When a (11-20)-oriented hexagonal W3RbTe3 surface (P63/m) is calculated with r2SCAN+rVV10, the surface energy is 0.3 J/m2.